Relaxed structures from a DFT study of Fe on Zr's site in HfZrO4 (P-1)

They can include metastable forms and reference structures, such as a clean host or a free molecule. Learned potentials proposed many of the starting structures, and made any amorphous part.

A periodic cell (FeHf24O96Zr23, atomic moments summing to 3.9 μB), relaxed in r2SCAN with forces of up to 0.11 eV/Å left:
144
Lattice="4.2063 -10.4216 -5.2528 -4.2767 -10.3946 5.2606 -6.9153 -0.0147 -10.4522" pbc="T T T"
Zr -3.587 -10.68 -14.171
O -2.365 -9.182 -12.859
O -4.35 -11.314 -12.283
O -4.303 -6.108 -12.267
Fe -0.784 -10.252 -12.166
Hf -3.114 -12.761 -11.593
Hf -3.103 -7.648 -11.518
O -4.853 -13.874 -11.279
O -4.855 -8.685 -11.264
O -1.555 -11.515 -10.729
O -6.723 -16.906 -10.553
O -6.717 -11.695 -10.574
O -6.714 -6.495 -10.57
O -6.688 -1.291 -10.596
O -2.166 -8.988 -10.195
O -3.855 -12.146 -9.683
O -3.927 -6.91 -9.667
O -3.92 -17.388 -9.629
Hf -5.597 -13.22 -9.392
Hf -0.501 -8.063 -9.39
Hf -5.615 -8.02 -9.37
Hf -5.592 -2.84 -9.386
Hf -5.645 -18.441 -9.328
Zr -2.697 -10.585 -8.988
Zr -2.695 -5.441 -8.951
Zr -7.861 -15.844 -8.915
Zr -2.726 -15.833 -8.949
Zr -7.841 -10.636 -8.93
Zr -7.829 -5.432 -8.927
O -4.459 -14.747 -8.672
O -4.461 -9.537 -8.66
O 0.703 -9.539 -8.664
O -4.416 -4.326 -8.656
O -6.251 -11.773 -7.962
O -1.134 -11.766 -8.015
O -1.121 -6.579 -7.968
O -6.256 -1.424 -8.014
O -6.296 -17.018 -7.938
O -6.248 -6.568 -7.95
O -6.755 -14.268 -7.72
O -1.641 -14.263 -7.741
O -6.759 -9.056 -7.709
O -1.596 -9.073 -7.688
O -6.733 -3.877 -7.72
O 1.695 -11.311 -7.059
O -3.465 -16.5 -7.038
O -8.563 -11.291 -7.015
O -3.429 -11.283 -7.04
O -8.561 -6.102 -7.003
O -3.42 -6.084 -7.023
Zr -5.151 -10.187 -6.755
Zr -0.024 -10.194 -6.752
Zr -5.186 -15.392 -6.737
Zr -5.151 -4.984 -6.748
Hf -2.343 -18.037 -6.317
Hf -7.393 -12.804 -6.312
Hf -2.275 -12.794 -6.34
Hf -7.384 -7.598 -6.296
Hf -2.247 -7.596 -6.315
O -4.075 -19.137 -6.038
O -9.11 -13.875 -6.028
O -3.989 -13.879 -6.034
O -9.079 -8.707 -5.958
O -3.974 -8.664 -6.027
O 1.176 -8.687 -6.034
O -3.95 -3.452 -6.047
O -0.732 -16.908 -5.357
O -0.709 -11.699 -5.366
O -5.844 -16.861 -5.327
O -5.819 -11.687 -5.339
O -5.826 -6.471 -5.331
O -0.681 -6.479 -5.346
O -6.31 -14.321 -5.097
O -1.18 -14.345 -5.12
O -6.29 -9.133 -5.096
O -1.152 -9.131 -5.1
O -6.257 -3.878 -5.111
O -1.157 -3.915 -5.136
O 2.108 -12.149 -4.455
O -3.058 -17.362 -4.445
O -8.146 -12.14 -4.409
O -3.032 -12.145 -4.427
O -3.006 -6.941 -4.415
O 2.13 -6.937 -4.449
O -2.975 -1.733 -4.441
Hf 0.392 -13.232 -4.156
Hf -4.739 -13.232 -4.135
Hf -4.722 -8.014 -4.126
Hf 0.419 -8.026 -4.143
Hf -4.697 -2.791 -4.15
Zr -1.846 -15.854 -3.722
Zr -6.926 -10.638 -3.719
Zr -1.829 -10.635 -3.714
Zr -1.811 -5.421 -3.708
O -3.575 -14.745 -3.433
O 1.565 -14.739 -3.443
O -8.693 -9.579 -3.361
O -3.566 -9.535 -3.421
O 1.613 -9.509 -3.423
O -3.547 -4.306 -3.436
O -0.258 -16.97 -2.731
O -5.429 -11.763 -2.703
O -0.248 -11.764 -2.747
O -5.367 -6.563 -2.719
O -0.227 -6.562 -2.736
O -0.753 -19.463 -2.475
O -5.869 -14.251 -2.477
O -0.745 -14.259 -2.502
O -5.876 -9.063 -2.475
O -0.725 -9.054 -2.497
O -0.706 -3.851 -2.513
O -2.566 -16.501 -1.799
O -2.556 -11.289 -1.796
O -7.758 -11.241 -1.771
O -2.539 -6.076 -1.799
Zr -4.29 -15.393 -1.509
Zr 0.851 -15.374 -1.519
Zr -4.274 -10.174 -1.496
Zr 0.861 -10.177 -1.527
Zr -4.275 -4.981 -1.507
Zr 0.893 -4.995 -1.533
Hf -1.388 -17.995 -1.069
Hf -1.371 -12.796 -1.088
Hf -1.363 -7.586 -1.086
Hf -1.341 -2.393 -1.095
Hf -6.509 -12.805 -1.048
O -3.095 -13.873 -0.798
O -3.08 -8.666 -0.792
O -3.064 -3.47 -0.8
O -4.937 -11.678 -0.104
O -0.267 -14.324 0.116
O -5.405 -9.121 0.142
O -0.271 -9.118 0.116
O -0.245 -3.926 0.105
O -0.291 -19.524 0.172
O -2.127 -12.137 0.81
O -2.119 -6.931 0.811
Hf -3.842 -13.214 1.102
Hf -3.835 -8.006 1.107
Zr -6.063 -10.615 1.55
O -2.675 -14.728 1.804
O -2.656 -9.513 1.821
O -4.476 -11.754 2.512
Zr -3.376 -10.177 3.738

A periodic cell (FeHf12O48Zr11, charge +3, atomic moments summing to 1 μB), relaxed in r2SCAN with forces of up to 0.65 eV/Å left:
72
Lattice="-6.0065 5.1987 -5.2178 -6.0416 -5.2094 -5.2139 -3.3502 0.0228 10.493" pbc="T T T"
O -9.444 -0.124 -7.63
Fe -10.446 0.562 -6.339
Hf -7.205 -2.581 -6.182
O -9.209 1.676 -5.97
O -10.898 -0.954 -5.493
O -6.252 1.262 -5.118
O -6.235 -3.925 -4.982
O -11.422 1.407 -4.951
O -8.156 -1.585 -4.614
O -8.132 3.464 -4.498
Hf -9.736 -2.81 -4.103
Hf -9.837 2.46 -3.994
Zr -12.043 -0.204 -3.65
Zr -6.907 -0.202 -3.687
Zr -6.905 4.853 -3.692
O -8.617 0.943 -3.405
O -10.437 -1.348 -2.769
O -5.501 3.637 -2.836
O -5.359 -1.427 -2.667
O -5.789 1.222 -2.447
O -10.933 1.386 -2.425
O -5.592 -3.915 -2.249
O -7.696 -0.939 -1.85
O -2.512 -0.974 -1.809
O -7.664 4.295 -1.809
O -12.7 -0.882 -1.732
Zr -9.346 0.237 -1.519
Zr -4.194 0.214 -1.49
Zr -14.404 0.182 -1.418
Hf -6.431 2.799 -1.138
Hf -6.508 -2.31 -0.978
O -8.121 1.729 -0.797
O -2.98 1.775 -0.842
O -8.133 -3.496 -0.684
O -9.972 -1.285 -0.084
O -4.921 -1.206 -0.044
O -10.434 1.279 0.134
O -5.276 1.407 0.149
O -7.108 3.473 0.791
O -12.279 -1.791 0.889
O -7.267 -1.659 0.861
Hf -8.858 2.419 1.085
Hf -8.917 -2.847 1.165
Zr -11.023 -0.23 1.426
Zr -6.017 -0.142 1.574
O -12.901 0.697 1.626
O -7.728 -4.308 1.892
O -7.783 0.884 1.852
O -2.511 0.994 1.865
O -9.495 3.807 2.549
O -4.44 -1.298 2.56
O -9.798 -1.384 2.671
O -10.013 -3.933 2.839
O -10.132 1.308 2.77
O -4.887 1.357 2.775
O -6.768 -0.883 3.467
Zr -8.47 0.234 3.767
Zr -3.315 0.246 3.768
Hf -10.602 2.828 4.148
Hf -5.566 -2.362 4.189
Hf -5.53 2.786 4.179
O -7.267 1.743 4.439
O -7.268 -3.465 4.53
O -9.114 3.917 5.115
O -9.05 -1.295 5.224
O -3.985 -1.266 5.158
O -4.432 1.292 5.41
O -6.265 -1.787 6.123
Hf -8.003 -2.714 6.393
Hf -7.977 2.352 6.358
Zr -5.081 -0.224 6.805
O -6.835 0.828 7.069

A periodic cell (FeHf12O48Zr11, charge +3, net moment 1 μB), relaxed in HSE06 with forces of up to 0.31 eV/Å left:
72
Lattice="-6.0065 5.1987 -5.2178 -6.0416 -5.2094 -5.2139 -3.3502 0.0228 10.493" pbc="T T T"
O -8.825 -0.946 -7.007
Fe -10.44 -0.03 -7.048
Hf -7.292 -2.477 -6.256
O -10.022 1.317 -5.802
O -11.04 -1.048 -5.54
O -6.267 -3.895 -5.068
O -6.256 1.285 -5.123
O -11.246 1.44 -5.029
O -8.092 3.436 -4.559
O -8.147 -1.628 -4.523
Hf -9.79 -2.815 -4.124
Hf -9.772 2.516 -3.929
Zr -12.039 -0.236 -3.68
Zr -6.922 -0.195 -3.692
O -8.577 0.974 -3.364
O -10.463 -1.325 -2.783
O -5.278 3.852 -2.793
O -5.364 -1.394 -2.692
O -5.764 1.338 -2.491
O -5.836 -4.044 -2.384
O -10.912 1.384 -2.425
O -7.688 -0.922 -1.855
O -7.706 4.219 -1.918
O -2.522 -0.994 -1.838
O -12.752 -0.905 -1.804
Zr -9.355 0.232 -1.499
Zr -4.202 0.205 -1.498
Zr -14.404 0.258 -1.471
Hf -6.475 -2.339 -1.071
Hf -6.467 2.817 -1.101
O -2.988 1.688 -0.788
O -8.118 -3.526 -0.714
O -8.153 1.694 -0.738
O -10.024 -1.26 -0.092
O -4.885 -1.218 -0.063
O -5.329 1.354 0.139
O -10.481 1.279 0.181
O -7.229 -1.657 0.783
O -7.178 3.504 0.792
O -12.337 -1.684 0.902
Hf -8.919 -2.797 1.126
Hf -8.892 2.4 1.11
Zr -11.132 -0.164 1.525
Zr -0.926 -0.22 1.505
Zr -6.038 -0.167 1.551
O -2.57 0.945 1.837
O -7.642 -4.226 1.886
O -7.754 0.908 1.887
O -12.935 0.864 2.062
O -9.489 3.88 2.542
O -9.72 -1.314 2.582
O -4.462 -1.27 2.568
O -9.992 -3.869 2.789
O -10.116 1.352 2.809
O -4.883 1.367 2.775
O -6.806 -0.918 3.424
Zr -8.466 0.224 3.764
Zr -3.322 0.249 3.753
Hf -10.498 2.925 4.14
Hf -5.586 -2.358 4.205
Hf -5.531 2.816 4.164
O -7.25 1.725 4.487
O -7.232 -3.532 4.592
O -9.077 3.989 5.139
O -9.11 -1.262 5.181
O -4.002 -1.253 5.153
O -4.435 1.299 5.392
O -6.316 -1.726 6.093
Hf -8.029 -2.786 6.416
Hf -7.968 2.348 6.352
Zr -5.103 -0.216 6.789
O -6.802 0.877 7.101

A periodic cell (FeHf12O48Zr11, charge +2), relaxed in HSE06 with forces of up to 0.23 eV/Å left:
72
Lattice="-6.0065 5.1987 -5.2178 -6.0416 -5.2094 -5.2139 -3.3502 0.0228 10.493" pbc="T T T"
O -8.743 -0.96 -7.101
Fe -10.154 0.038 -7.011
Hf -7.339 -2.445 -6.274
O -9.676 1.221 -6.086
O -10.907 -1.043 -5.52
O -6.281 -3.901 -5.071
O -6.249 1.287 -5.106
O -11.458 1.503 -4.847
O -8.122 -1.667 -4.482
O -8.122 3.423 -4.544
Hf -9.795 -2.802 -4.12
Hf -9.863 2.472 -3.964
Zr -12.015 -0.162 -3.694
Zr -6.923 -0.203 -3.685
O -8.62 0.934 -3.414
O -10.467 -1.324 -2.769
O -5.24 3.9 -2.768
O -5.354 -1.38 -2.699
O -5.762 1.369 -2.49
O -5.745 -3.99 -2.394
O -10.895 1.376 -2.368
O -7.68 4.253 -1.899
O -2.535 -0.996 -1.836
O -12.76 -0.873 -1.801
O -7.655 -0.902 -1.83
Zr -9.315 0.242 -1.484
Zr -4.217 0.213 -1.505
Zr -14.425 0.262 -1.469
Hf -6.394 2.881 -1.104
Hf -6.438 -2.395 -1.045
O -8.12 1.737 -0.764
O -3.002 1.685 -0.784
O -8.143 -3.508 -0.731
O -10.016 -1.255 -0.105
O -4.879 -1.22 -0.077
O -5.336 1.353 0.139
O -10.442 1.29 0.197
O -12.312 -1.716 0.828
O -7.259 -1.626 0.79
O -7.143 3.548 0.77
Hf -8.926 -2.802 1.122
Hf -8.858 2.43 1.083
Zr -11.099 -0.212 1.511
Zr -6.05 -0.163 1.549
Zr -0.899 -0.223 1.525
O -2.561 0.944 1.841
O -7.706 -4.238 1.895
O -12.941 0.748 1.903
O -7.761 0.932 1.889
O -9.501 3.868 2.545
O -9.671 -1.333 2.569
O -4.474 -1.295 2.553
O -10.039 -3.873 2.796
O -10.145 1.335 2.836
O -4.887 1.362 2.759
O -6.79 -0.889 3.442
Zr -3.327 0.256 3.737
Zr -8.475 0.234 3.774
Hf -5.546 2.838 4.138
Hf -5.587 -2.358 4.218
Hf -10.519 2.918 4.162
O -7.271 1.739 4.471
O -7.258 -3.5 4.563
O -9.118 -1.265 5.178
O -4.001 -1.242 5.151
O -9.088 3.983 5.151
O -4.442 1.295 5.379
O -6.313 -1.749 6.112
Hf -8.062 -2.793 6.41
Hf -7.966 2.383 6.359
Zr -5.108 -0.212 6.79
O -6.808 0.881 7.092

A periodic cell (FeHf12O48Zr11, charge +2, net moment 2 μB), relaxed in HSE06:
72
Lattice="-6.0065 5.1987 -5.2178 -6.0416 -5.2094 -5.2139 -3.3502 0.0228 10.493" pbc="T T T"
O -8.69 -0.873 -7.054
Fe -10.239 0.019 -7.006
Hf -7.352 -2.413 -6.28
O -9.634 1.344 -5.997
O -10.942 -1.013 -5.504
O -6.275 -3.898 -5.066
O -6.253 1.283 -5.121
O -11.487 1.494 -4.878
O -8.112 -1.686 -4.453
O -8.114 3.434 -4.536
Hf -9.78 -2.82 -4.102
Hf -9.823 2.428 -4.013
Zr -12.035 -0.207 -3.666
Zr -6.926 -0.198 -3.693
O -8.596 0.941 -3.374
O -10.471 -1.34 -2.76
O -5.218 3.896 -2.753
O -5.365 -1.375 -2.713
O -5.769 1.374 -2.493
O -5.748 -4.006 -2.382
O -10.903 1.357 -2.401
O -7.659 4.25 -1.896
O -2.539 -0.975 -1.838
O -12.778 -0.898 -1.798
O -7.661 -0.894 -1.829
Zr -9.327 0.24 -1.48
Zr -4.215 0.224 -1.506
Zr -14.445 0.261 -1.464
Hf -6.453 -2.364 -1.068
Hf -6.421 2.853 -1.083
O -3.014 1.712 -0.787
O -8.147 -3.506 -0.747
O -8.131 1.724 -0.746
O -10.018 -1.262 -0.098
O -4.891 -1.21 -0.092
O -5.328 1.358 0.143
O -10.461 1.281 0.188
O -12.331 -1.696 0.822
O -7.244 -1.652 0.783
O -7.152 3.522 0.788
Hf -8.922 -2.804 1.116
Hf -8.882 2.402 1.114
Zr -11.125 -0.208 1.527
Zr -6.026 -0.187 1.544
Zr -0.9 -0.229 1.51
O -2.559 0.92 1.831
O -7.699 -4.248 1.893
O -12.91 0.838 1.944
O -7.728 0.917 1.876
O -4.452 -1.316 2.536
O -9.519 3.88 2.548
O -9.673 -1.324 2.556
O -10.035 -3.854 2.799
O -4.875 1.345 2.764
O -10.078 1.363 2.79
O -6.785 -0.909 3.425
Zr -3.32 0.236 3.741
Zr -8.464 0.231 3.753
Hf -5.537 2.828 4.148
Hf -5.574 -2.367 4.196
Hf -10.563 2.892 4.151
O -7.253 1.716 4.476
O -7.246 -3.518 4.567
O -3.995 -1.255 5.146
O -9.111 3.969 5.146
O -9.12 -1.26 5.161
O -4.441 1.288 5.385
O -6.32 -1.719 6.08
Hf -7.968 2.372 6.34
Hf -8.048 -2.776 6.394
Zr -5.111 -0.211 6.785
O -6.808 0.893 7.094

A periodic cell (FeHf12O48Zr11, charge +1, net moment 3 μB), relaxed in HSE06:
72
Lattice="-6.0065 5.1987 -5.2178 -6.0416 -5.2094 -5.2139 -3.3502 0.0228 10.493" pbc="T T T"
O -8.659 -0.867 -7.053
Fe -10.131 0.123 -6.97
Hf -7.36 -2.427 -6.271
Hf -7.359 2.777 -6.337
O -9.27 1.48 -6.109
O -10.891 -1.02 -5.463
O -6.257 1.258 -5.109
O -6.289 -3.921 -5.045
O -11.561 1.484 -4.844
O -8.152 3.424 -4.502
O -8.111 -1.703 -4.439
Hf -9.808 -2.8 -4.102
Hf -9.888 2.365 -4.071
Zr -6.937 -0.211 -3.679
Zr -12.037 -0.145 -3.684
O -8.632 0.902 -3.386
O -5.369 -1.365 -2.706
O -10.488 -1.339 -2.743
O -5.229 3.921 -2.738
O -5.788 1.393 -2.49
O -5.682 -3.963 -2.363
O -10.911 1.338 -2.379
O -7.662 4.275 -1.876
O -12.801 -0.89 -1.782
O -7.655 -0.898 -1.809
O -2.563 -0.943 -1.822
Zr -9.31 0.241 -1.474
Zr -4.24 0.233 -1.507
Zr -14.485 0.215 -1.447
Hf -6.395 2.895 -1.076
Hf -6.443 -2.411 -1.018
O -8.124 1.743 -0.752
O -3.037 1.727 -0.79
O -8.178 -3.507 -0.747
O -10.032 -1.262 -0.097
O -4.914 -1.212 -0.089
O -5.344 1.356 0.146
O -10.453 1.282 0.195
O -12.338 -1.7 0.832
O -7.297 -1.626 0.806
O -7.156 3.542 0.786
Hf -8.938 -2.821 1.125
Hf -8.873 2.417 1.113
Zr -0.924 -0.261 1.51
Zr -11.096 -0.222 1.522
Zr -6.04 -0.197 1.548
O -2.578 0.92 1.829
O -7.776 -4.287 1.906
O -12.89 0.829 1.912
O -7.729 0.931 1.889
O -4.477 -1.345 2.521
O -9.665 -1.351 2.562
O -9.574 3.842 2.554
O -10.081 -3.875 2.819
O -10.078 1.319 2.788
O -4.896 1.344 2.767
O -6.79 -0.905 3.444
Zr -3.344 0.231 3.731
Zr -8.473 0.236 3.767
Hf -5.56 2.84 4.144
Hf -5.587 -2.38 4.198
O -7.273 1.725 4.48
O -7.275 -3.526 4.565
O -4.013 -1.254 5.142
O -9.171 3.926 5.149
O -9.128 -1.274 5.17
O -4.464 1.284 5.386
O -6.325 -1.74 6.095
Hf -7.999 2.398 6.347
Hf -8.068 -2.775 6.402
Zr -5.131 -0.211 6.796
O -6.841 0.888 7.084

A periodic cell (FeHf12O48Zr11, net moment 4 μB), relaxed in HSE06 with forces of up to 0.20 eV/Å left:
72
Lattice="-6.0065 5.1987 -5.2178 -6.0416 -5.2094 -5.2139 -3.3502 0.0228 10.493" pbc="T T T"
O -8.652 -0.802 -7.025
Fe -10.114 0.218 -6.998
Hf -7.371 -2.41 -6.267
Hf -7.392 2.775 -6.316
O -9.186 1.633 -6.08
O -10.928 -1.232 -5.288
O -6.289 -3.915 -5.055
O -6.261 1.264 -5.099
O -11.515 1.388 -4.915
O -8.125 3.444 -4.451
O -8.111 -1.717 -4.421
Hf -9.853 -2.771 -4.117
Hf -9.864 2.342 -4.114
Zr -12.029 -0.193 -3.68
Zr -6.925 -0.222 -3.675
O -8.627 0.88 -3.385
O -5.36 -1.379 -2.713
O -10.47 -1.34 -2.676
O -5.275 3.88 -2.718
O -5.799 1.366 -2.48
O -5.648 -3.946 -2.382
O -10.915 1.337 -2.411
O -12.79 -0.875 -1.754
O -7.638 -0.894 -1.786
O -2.547 -0.902 -1.813
O -7.648 4.3 -1.833
Zr -14.495 0.219 -1.458
Zr -9.321 0.232 -1.473
Zr -4.244 0.226 -1.503
Hf -6.434 -2.422 -1.016
Hf -6.399 2.875 -1.047
O -8.184 -3.49 -0.757
O -8.14 1.735 -0.753
O -3.054 1.746 -0.807
O -10.022 -1.259 -0.071
O -4.908 -1.245 -0.096
O -5.356 1.286 0.146
O -10.473 1.286 0.165
O -7.263 -1.678 0.833
O -7.215 3.522 0.819
O -12.328 -1.731 0.866
Hf -8.94 -2.823 1.136
Hf -8.904 2.41 1.116
Zr -0.909 -0.258 1.523
Zr -11.117 -0.202 1.517
Zr -6.034 -0.209 1.545
O -12.852 0.863 1.769
O -2.58 0.91 1.828
O -7.789 -4.324 1.87
O -7.747 0.903 1.868
O -4.47 -1.347 2.509
O -9.587 3.852 2.549
O -9.663 -1.349 2.577
O -10.086 -3.861 2.811
O -10.072 1.333 2.78
O -4.912 1.355 2.758
O -6.774 -0.868 3.452
Zr -3.338 0.237 3.717
Zr -8.476 0.247 3.764
Hf -5.579 -2.374 4.167
Hf -5.556 2.836 4.17
O -7.318 -3.452 4.464
O -7.284 1.744 4.471
O -4.013 -1.25 5.131
O -9.14 -1.251 5.167
O -9.154 3.942 5.157
O -4.465 1.286 5.382
O -6.319 -1.72 6.071
Hf -8.04 -2.779 6.364
Hf -8.023 2.407 6.363
Zr -5.134 -0.206 6.789
O -6.858 0.88 7.077

A periodic cell (FeHf12O48Zr11, charge -1, net moment 5 μB), relaxed in HSE06 with forces of up to 0.12 eV/Å left:
72
Lattice="-6.0065 5.1987 -5.2178 -6.0416 -5.2094 -5.2139 -3.3502 0.0228 10.493" pbc="T T T"
O -8.554 -0.879 -7.018
Fe -10.142 0.227 -6.762
Hf -7.374 -2.378 -6.301
Hf -7.382 2.797 -6.296
O -9.102 1.693 -6.006
O -10.913 -1.227 -5.331
O -6.269 -3.941 -5.096
O -6.257 1.261 -5.09
O -11.436 1.328 -5.011
O -8.103 -1.736 -4.402
O -8.102 3.471 -4.417
Hf -9.843 -2.796 -4.121
Hf -9.823 2.365 -4.119
Zr -12.032 -0.197 -3.693
Zr -6.917 -0.234 -3.677
O -8.621 0.876 -3.375
O -5.334 -1.358 -2.713
O -10.475 -1.336 -2.699
O -5.36 3.821 -2.743
O -5.827 -3.881 -2.475
O -5.808 1.33 -2.47
O -10.925 1.341 -2.432
O -12.794 -0.875 -1.775
O -7.644 -0.895 -1.783
O -2.53 -0.885 -1.813
O -7.661 4.319 -1.797
Zr -14.505 0.227 -1.47
Zr -9.34 0.227 -1.47
Zr -4.242 0.223 -1.501
Hf -6.437 -2.433 -1.063
Hf -6.416 2.866 -1.074
O -8.201 -3.476 -0.767
O -8.157 1.736 -0.763
O -3.047 1.73 -0.795
O -10.041 -1.261 -0.078
O -4.902 -1.255 -0.1
O -5.362 1.286 0.141
O -10.483 1.285 0.174
O -12.358 -1.717 0.846
O -7.234 -1.704 0.829
O -7.197 3.508 0.818
Hf -8.942 -2.805 1.123
Hf -8.91 2.402 1.12
Zr -6.032 -0.218 1.54
Zr -0.874 -0.212 1.545
Zr -11.18 -0.206 1.584
O -2.617 0.892 1.824
O -7.767 -4.307 1.855
O -12.869 0.89 1.882
O -7.739 0.898 1.854
O -9.592 -1.332 2.542
O -4.469 -1.342 2.513
O -9.577 3.871 2.53
O -10.077 -3.842 2.78
O -10.047 1.359 2.788
O -4.929 1.362 2.755
O -6.77 -0.874 3.45
Zr -3.349 0.239 3.715
Zr -8.479 0.236 3.756
Hf -5.583 -2.379 4.178
Hf -5.569 2.84 4.165
O -7.297 -3.479 4.482
O -7.288 1.739 4.463
O -4.015 -1.253 5.13
O -9.135 3.945 5.144
O -9.143 -1.252 5.162
O -4.476 1.285 5.374
O -6.329 -1.716 6.071
Hf -8.056 -2.828 6.391
Hf -8.044 2.408 6.366
Zr -5.142 -0.208 6.78
O -6.852 0.898 7.083

A periodic cell (FeHf12O48Zr11, charge -2, net moment 4 μB), relaxed in HSE06 with forces of up to 0.22 eV/Å left:
72
Lattice="-6.0065 5.1987 -5.2178 -6.0416 -5.2094 -5.2139 -3.3502 0.0228 10.493" pbc="T T T"
O -8.47 -0.91 -7.037
Fe -10.211 0.198 -6.781
Hf -7.368 -2.374 -6.311
Hf -7.401 2.791 -6.277
O -9.071 1.754 -5.975
O -10.943 -1.287 -5.261
O -6.261 -3.958 -5.124
O -6.251 1.256 -5.082
O -11.464 1.342 -4.991
O -8.092 -1.751 -4.388
O -8.088 3.483 -4.389
Hf -9.847 -2.792 -4.121
Hf -9.804 2.354 -4.141
Zr -12.026 -0.202 -3.695
Zr -6.914 -0.241 -3.672
O -8.617 0.867 -3.365
O -10.464 -1.339 -2.675
O -5.314 -1.347 -2.712
O -5.382 3.801 -2.746
O -5.921 -3.822 -2.543
O -5.81 1.325 -2.462
O -10.922 1.331 -2.427
O -12.79 -0.872 -1.771
O -7.635 -0.893 -1.774
O -2.513 -0.859 -1.806
O -7.655 4.334 -1.778
Zr -14.51 0.226 -1.475
Zr -9.34 0.226 -1.461
Zr -4.239 0.225 -1.499
Hf -6.426 -2.444 -1.07
Hf -6.414 2.872 -1.061
O -8.21 -3.463 -0.777
O -8.156 1.736 -0.759
O -3.051 1.733 -0.795
O -10.043 -1.26 -0.068
O -4.897 -1.252 -0.101
O -5.366 1.269 0.143
O -10.481 1.289 0.173
O -12.357 -1.731 0.845
O -7.232 -1.7 0.83
O -7.222 3.51 0.829
Hf -8.938 -2.803 1.12
Hf -8.92 2.4 1.126
Zr -6.027 -0.224 1.54
Zr -11.207 -0.207 1.616
Zr -0.859 -0.198 1.551
O -7.77 -4.315 1.845
O -12.887 0.885 1.815
O -2.639 0.869 1.812
O -7.734 0.899 1.852
O -9.531 -1.333 2.535
O -4.47 -1.346 2.514
O -9.574 3.883 2.52
O -10.079 -3.838 2.764
O -10.037 1.367 2.79
O -4.934 1.367 2.756
O -6.757 -0.861 3.458
Zr -3.347 0.239 3.71
Zr -8.481 0.234 3.754
Hf -5.579 -2.384 4.175
Hf -5.569 2.842 4.172
O -7.308 -3.454 4.444
O -7.289 1.741 4.459
O -4.015 -1.251 5.127
O -9.122 3.946 5.146
O -9.138 -1.25 5.167
O -4.478 1.284 5.368
O -6.324 -1.714 6.07
Hf -8.056 -2.838 6.38
Hf -8.05 2.413 6.369
Zr -5.142 -0.205 6.777
O -6.856 0.897 7.078

A periodic cell (FeHf12O48Zr11, charge -3, net moment 3 μB), relaxed in HSE06 with forces of up to 0.11 eV/Å left:
72
Lattice="-6.0065 5.1987 -5.2178 -6.0416 -5.2094 -5.2139 -3.3502 0.0228 10.493" pbc="T T T"
O -8.513 -0.915 -7.064
Fe -10.208 0.198 -6.784
Hf -7.374 -2.368 -6.332
Hf -7.409 2.813 -6.303
O -9.096 1.79 -6.022
O -10.952 -1.284 -5.28
O -6.265 -3.942 -5.126
O -6.263 1.27 -5.116
O -11.478 1.354 -4.998
O -8.103 -1.739 -4.412
O -8.094 3.493 -4.413
Hf -9.822 2.362 -4.16
Hf -9.872 -2.782 -4.146
Zr -12.037 -0.195 -3.709
Zr -6.92 -0.228 -3.702
O -8.625 0.877 -3.403
O -5.377 3.797 -2.767
O -10.465 -1.31 -2.702
O -5.328 -1.33 -2.743
O -5.886 -3.819 -2.54
O -5.823 1.332 -2.502
O -10.932 1.327 -2.444
O -12.792 -0.85 -1.782
O -7.638 -0.867 -1.801
O -2.522 -0.841 -1.833
O -7.634 4.367 -1.787
Zr -14.515 0.238 -1.491
Zr -9.347 0.238 -1.487
Zr -4.256 0.238 -1.525
Hf -6.455 -2.431 -1.077
Hf -6.435 2.883 -1.093
O -8.205 -3.438 -0.789
O -3.053 1.742 -0.821
O -8.177 1.76 -0.797
O -10.049 -1.243 -0.093
O -4.894 -1.244 -0.126
O -10.486 1.296 0.143
O -5.373 1.285 0.082
O -12.369 -1.714 0.82
O -7.248 -1.693 0.807
O -7.219 3.505 0.818
Hf -8.925 -2.791 1.085
Hf -8.928 2.412 1.105
Zr -5.991 -0.208 1.549
Zr -11.207 -0.197 1.583
Zr -0.878 -0.192 1.557
O -7.788 -4.327 1.819
O -12.846 0.932 1.754
O -7.782 0.886 1.814
O -2.664 0.875 1.77
O -4.411 -1.39 2.525
O -9.548 -1.328 2.521
O -9.579 3.888 2.512
O -5.034 1.428 2.669
O -10.083 -3.83 2.757
O -10.07 1.381 2.766
O -6.736 -0.83 3.452
Zr -8.482 0.248 3.706
Zr -3.413 0.259 3.651
Hf -5.561 2.854 4.141
Hf -5.571 -2.368 4.152
O -7.329 -3.421 4.407
O -7.294 1.757 4.43
O -9.154 -1.232 5.137
O -4.02 -1.249 5.136
O -9.127 3.962 5.128
O -4.501 1.306 5.353
O -6.341 -1.688 6.04
Hf -8.055 2.418 6.336
Hf -8.057 -2.819 6.363
Zr -5.141 -0.19 6.749
O -6.862 0.914 7.052
